formula & space group & system & method & a-axis lattice constant [angstrom] & b-axis lattice constant [angstrom] & lattice parameter c [angstrom] & mean dopant–neighbour distance over the 2 closest atoms [angstrom] & ΔV_atom/V_atom [%] \\
\hline
nickel monoboride & Cmcm & point defect O_B, 8.33% O & DFT-r2SCAN & 3.049 & 7.370 & 2.879 & 1.524 & 2.386 \\